Computed values

PBEsol predicts that the calcium scandium oxide Ca3Sc4O9 (R3) (remark: doubtful) has a hole mass (harmonic mean over directions) of 1.282 m_e.
HSE06 predicts that CaSr3S3O (Amm2) has a hole mass (harmonic mean over directions) of 0.779 m_e.
PBEsol predicts that Sn3PtS7Se (R3m) has a hole mass (harmonic mean over directions) of 0.880 m_e, a shear modulus (Hill average) of 27.55 GPa, a Young's modulus (Hill average) of 67.80 GPa, an elastic constant C11 of 74.50 GPa and an elastic constant C12 of 21.13 GPa.
rVV10 gives MgCaSbI (R-3m) a hole mass (harmonic mean over directions) of 0.406 m_e, a shear modulus (Hill average) of 13.76 GPa, a Young's modulus (Hill average) of 34.93 GPa, an elastic constant C11 of 55.15 GPa and an elastic constant C12 of 20.20 GPa.
M11-L gives La2Sr3O5Te (P4/mmm) a hole mass (harmonic mean over directions) of 1.139 m_e and a median energy of the optical transitions of 6.246 eV.
HSE06 gives WLiNa2O3F3 (R3) (remark: doubtful) a hole mass (harmonic mean over directions) of 5.823 m_e.
PBEsol predicts that HgSnBaO2Cl2 (Cm) (remark: doubtful) has a hole mass (harmonic mean over directions) of 1.637 m_e.
PBEsol gives PbCdSSe (R3m) a hole mass (harmonic mean over directions) of 0.689 m_e.
r2SCAN+D3(BJ)-ATM gives Ga5As4Sb (Imm2) a hole mass (harmonic mean over directions) of 0.113 m_e.
r2SCAN predicts that InSr2NaI2Br4 (P1) (remark: doubtful) has a hole mass (harmonic mean over directions) of 3.584 m_e.
HSE06+D3(BJ) predicts that ScSb3Se2Te4 (Pm) has a hole mass (harmonic mean over directions) of 0.148 m_e.
r2SCAN predicts that Sr2Al2Si2P3N3 (P1) (remark: doubtful) has a hole mass (harmonic mean over directions) of 0.685 m_e.
mTASK predicts that the potassium barium tin iodide K2BaSnI6 (R3) (remark: doubtful) has a hole mass (harmonic mean over directions) of 1.487 m_e.
r2SCAN gives Cu2MgSiSTe3 (Cm) a hole mass (harmonic mean over directions) of 0.374 m_e.
r2SCAN predicts that K2NaOI (P4/mmm) (remark: doubtful) has a hole mass (harmonic mean over directions) of 1.474 m_e.
mBJ predicts that LaAcCs2S3O (Pm) (remark: doubtful) has a hole mass (harmonic mean over directions) of 1.742 m_e.
r2SCAN predicts that Zn5MgS3Te3 (P3m1) has a hole mass (harmonic mean over directions) of 0.371 m_e.
WC gives MgHfF6 (C2/m) (remark: doubtful) a hole mass (harmonic mean over directions) of 3.349 m_e.
AM05 gives K2FrI2Cl (Cm) (remark: doubtful) a hole mass (harmonic mean over directions) of 1.869 m_e.
PBEsol predicts that Pb2Mg2SSe3 (P3m1) has a hole mass (harmonic mean over directions) of 0.952 m_e.
HSE06 predicts that Al2SrGe2O8 (P-3) (remark: doubtful) has a hole mass (harmonic mean over directions) of 5.735 m_e.
PBEsol+SOC gives NaLi2YP2 (P-3m1) a hole mass (harmonic mean over directions) of 0.295 m_e.
PBEsol gives Al5PSb4 (Imm2) a hole mass (harmonic mean over directions) of 0.297 m_e, a shear modulus (Hill average) of 31.44 GPa, a Young's modulus (Hill average) of 79.96 GPa, a Poisson's ratio (Hill average) of 0.272 and a Vickers hardness (empirical estimate) of 4.747 GPa.
PBEsol predicts that Hf2CN4 (P-3m1) has a hole mass (harmonic mean over directions) of 1.341 m_e, a shear modulus (Hill average) of 33.11 GPa, a Young's modulus (Hill average) of 93.52 GPa, an elastic constant C11 of 234.6 GPa and an elastic constant C12 of 165.4 GPa.